Calculated properties

PBEsol gives a cobalt-on-copper substitution (Co(Cu)) in LaNi3Cu2 (P6/mmm, hexagonal) (1 out of 12) a substitution energy of 0.45 eV.

r²SCAN gives a gallium-on-magnesium substitution (Ga(Mg)) in CaMgTi2O6 (R3, rhombohedral) (1 out of 4) a substitution energy of 3.73 eV.

HSE06 predicts that an aluminum-on-boron substitution (Al(B)) in BSi2P (I-42d, tetragonal) (1 out of 10) has a substitution energy of 1.91 eV.

mBEEF predicts that a mercury-on-indium substitution (Hg(In)) in AgZnInSe3 (Cm, monoclinic) (1 out of 6) (remark: doubtful: it includes the strain energy of another functional's geometry) has a substitution energy of 1.51 eV.

LDA predicts that Al substituting for Ge in VMo4GeSi2 (C2/c) (1 in 4) (remark: doubtful: it includes the strain energy of another functional's geometry) has a substitution energy of -0.47 eV.

r2SCAN+SOC gives a scandium-on-niobium substitution (Sc(Nb)) in NbW6Mo (P4/mmm, tetragonal) (1 out of 4) (remark: doubtful: it includes the strain energy of another functional's geometry) a substitution energy of 0.79 eV.

vdW-DF-cx predicts that a gallium-on-gold substitution (Ga(Au)) (next to 5 Au, 1 Cu and 5 In) in Au6CuIn3 (R-3, rhombohedral) (1 out of 24) (remark: doubtful: it includes the strain energy of another functional's geometry) has a substitution energy of 0.12 eV.

PET-MAD-S 1.6 (machine-learned potential) gives an antimony-on-tellurium substitution (Sb(Te)) in Cu3NbSe3Te (R3m, rhombohedral) (1 out of 4) a substitution energy of 1.24 eV.

r²SCAN predicts that an aluminum-on-tin substitution (Al(Sn)) (site 1 of 3) in Ba2MgAg3Sn4 (C222, orthorhombic) (1 out of 12) has a substitution energy of 0.34 eV.

r2SCAN+rVV10 predicts that a gold-on-indium substitution (Au(In)) in silver indium selenide (AgInSe2) (R-3m, rhombohedral) (1 out of 7) has a substitution energy of 1.80 eV.

HSE06 gives a tin-on-magnesium substitution (Sn(Mg)) (next to 12 Cu, 1 In and 3 Mg) in Mg3Cu8In (P3m1, trigonal) (1 out of 9) (remark: doubtful: it includes the strain energy of another functional's geometry) a substitution energy of 0.16 eV.

PBEsol predicts that Pb substituting for Tl in Na2AgTlF6 (R3) (1 in 4) has a substitution energy of -0.92 eV.

rev-vdW-DF2 gives an aluminum-on-tin substitution (Al(Sn)) (next to 4 Ge) in SnGe (R-3m, rhombohedral) (1 out of 16) a substitution energy of -0.19 eV.

r2SCAN+SOC gives a vanadium-on-zirconium substitution in Zr3Zn3N (Fd-3m, cubic) (1 out of 12) a substitution energy of 1.09 eV.

r2SCAN-L gives a bismuth-on-yttrium substitution (Bi(Y)) (12-fold site) in YSi3 (I4/mmm, tetragonal) (1 out of 8) (remark: doubtful: it includes the strain energy of another functional's geometry) a substitution energy of 4.54 eV.

MACE-MPA-0 (machine-learned potential) gives an iridium-on-tin substitution (Ir(Sn)) (6-fold site) in tritin tetroxide (Sn3O4) (P2_1/c, monoclinic) (1 out of 12) (remark: doubtful: it includes the strain energy of another functional's geometry) a substitution energy of 3.49 eV.

r2SCAN+D3(BJ) gives Br substituting for Se (site 3 of 5) in TiSn4S5Se5 (P3m1) (1 in 15) (remark: doubtful) a substitution energy of -0.21 eV.

HSE06 gives a sodium-on-zinc substitution (Na(Zn)) (site 2 of 8) in zinc sulfide (ZnS) (P3m1, trigonal) (1 out of 24) (remark: doubtful: it includes the strain energy of another functional's geometry) a substitution energy of 1.89 eV.

r2SCAN+rVV10 gives a lead-on-gallium substitution (Pb(Ga)) in sodium hexafluorogallate (Na3GaF6) (R-3, rhombohedral) (1 out of 4) a substitution energy of 4.33 eV.

PET-OMAD-S (machine-learned potential) gives Sb substituting for Te in InTeS (Cmcm) (1 in 12) a substitution energy of 0.48 eV.

PBEsol gives a gold-on-cobalt substitution (Au(Co)) in LaCo (P6_3/mmc, hexagonal) (1 out of 16) (remark: doubtful) a substitution energy of -0.77 eV.

vdW-DF3-opt1 predicts that an antimony-on-tantalum substitution (Sb(Ta)) in 211 MAX phase Ta2AlC (1 out of 16) (remark: doubtful: it includes the strain energy of another functional's geometry) has a substitution energy of 4.96 eV.

BEEF-vdW predicts that a sulfur-on-selenium substitution (S(Se)) (site 1 of 2) in MgScSe2 (R3m, rhombohedral) (1 out of 14) (remark: doubtful: it includes the strain energy of another functional's geometry) has a substitution energy of -0.47 eV.

LDA gives a rubidium-on-cesium substitution (Rb(Cs)) in Cs2SbOF5 (I4mm, tetragonal) (1 out of 8) (remark: doubtful: it includes the strain energy of another functional's geometry) a substitution energy of 0.17 eV.

r2SCAN+D3(BJ) gives Sc substituting for Ti (site 1 of 2) in hexagonal BaTiO3 (P63/mmc) (1 in 6) (remark: doubtful: the cell's symmetry or starting geometry may have kept it from a lower structure) a substitution energy of 1.31 eV.

rVV10 predicts that a silicon-on-gallium substitution (Si(Ga)) in Pt3GaO8 (R-3m, rhombohedral) (1 out of 4) has a substitution energy of -2.81 eV.

LDA predicts that a copper-on-zinc substitution (Cu(Zn)) in stannite Ag2ZnSnTe4 (1 out of 4) (remark: doubtful: it includes the strain energy of another functional's geometry) has a substitution energy of 0.69 eV.

PET-OMat-S (machine-learned potential) predicts that a palladium-on-indium substitution (Pd(In)) in delafossite silver indium oxide (R-3m, rhombohedral) (1 out of 7) has a substitution energy of 3.23 eV.

r2SCAN-L gives Hf substituting for Ta (site 2 of 4) in Ta4Nb4AsP7 (Cm) (1 in 8) (remark: doubtful: it includes the strain energy of another functional's geometry) a substitution energy of -0.42 eV.

PBEsol gives Sn substituting for Ge (site 1 of 3) in SiGe (P-6m2) (1 in 24) a substitution energy of 0.42 eV.

r²SCAN predicts that a molybdenum-on-titanium substitution (Mo(Ti)) (site 1 of 2) in D024 TiPt3 (P6_3/mmc, hexagonal) (1 out of 8) has a substitution energy of 2.88 eV.

optB88-vdW predicts that a bismuth-on-tellurium substitution (Bi(Te)) in Ga4SnSb2Te (I-42m, tetragonal) (1 out of 4) (remark: doubtful: it includes the strain energy of another functional's geometry) has a substitution energy of 0.82 eV.